DFT results

underdense amorphous InGaZnO₄ of density 4.75 g/cm³, O atom (of a hydroxyl; neighbours Ga at 1.88 Å (which has 4 O), In at 2.14 Å (5 O); H at 1.002 Å; 1.0 Å from the defect) at interstitial H (charge -1; as a hydroxyl; nearest metals Ga at 2.4 Å, Zn at 2.7 Å, In at 2.7 Å, In at 2.9 Å and Ga at 2.9 Å) by LAK ΔSCF on r2SCAN geometries (remark: a learned potential made the glass; it may ionize in a larger cell; metals trap two of the electrons, and in HSE06 such forms are almost never as stable as charge +1; without the cell's charged background, about 0.2 eV higher per unit of positive charge) → ΔBE(O 1s) relative to the O mean in the defect-free film 0.76 eV